First-principles data

Compound, Symmetry, System, Method, Result
Ba3B2N4, P212121, +1.6% biaxial strain in the (001) plane, PET-MAD-S 1.6+D3(BJ) (machine-learned potential), E_strain 2.559 meV/atom; avg. in-plane stress (+ = tension) 1.363 GPa
kesterite Cu2ZnSnSe4, -, -2.25% biaxial strain in the (001) plane, r2SCAN meta-GGA, E_strain 5.826 meV/atom; avg. in-plane stress (+ = tension) -1.792 GPa
Cu3Au-type TaIr3, -, +2.25% biaxial strain in the (001) plane, CHGNet 0.3.0 (machine-learned potential), E_strain 6.549 meV/atom; avg. in-plane stress (+ = tension) 2.889 GPa
B2NP, R3m, -1% biaxial strain in the (0001) plane, GFN1-xTB (tight binding), E_strain 2.708 meV/atom; avg. in-plane stress (+ = tension) -4.940 GPa
ordered Ge0.5Si0.5O2, P2_1, +1% biaxial strain in the (001) plane, PET-MAD-S 1.6 (machine-learned potential), E_strain 0.423 meV/atom; avg. in-plane stress (+ = tension) 0.487 GPa
NaYF4, R-3m, +1.5% uniaxial strain along [0001], DFT (PBE), "E_strain 0.365 meV/atom; σ (uniaxial, tension positive) 0.814 GPa"
WS2, -, "sheet, +1% uniaxial strain in its plane, at right angles to a shortest lattice vector", MACE-MPA-0+D3(BJ) (machine-learned potential), E_strain 1.346 meV/atom; uniaxial stress (tension positive) 1.484 N/m
Sb2S3, -, "nanosheet, -2% uniaxial strain in its plane, at right angles to a shortest lattice vector", DFT (PBEsol), E_strain 0.897 meV/atom; uniaxial stress (tension positive) -0.205 N/m
ordered Ba0.5Ca0.5F2, R-3m, +1% biaxial strain in the (0001) plane, PET-MAD-S 1.6 (machine-learned potential), E_strain 1.153 meV/atom; avg. in-plane stress (+ = tension) 1.101 GPa
HfTiOs2As2, Amm2, -0.5% biaxial strain in the (100) plane, DFT-LDA, E_strain 0.973 meV/atom; avg. in-plane stress (+ = tension) -1.963 GPa
ordered Cd0.6Hg0.4Te, R3m, +1% biaxial strain in the (100) plane, MACE-MPA-0 (machine-learned potential), E_strain 1.416 meV/atom; avg. in-plane stress (+ = tension) 0.612 GPa
RbLaS2, R-3m, -1% biaxial strain in the (0001) plane, DFT (PBE), E_strain 1.741 meV/atom; avg. in-plane stress (+ = tension) -0.853 GPa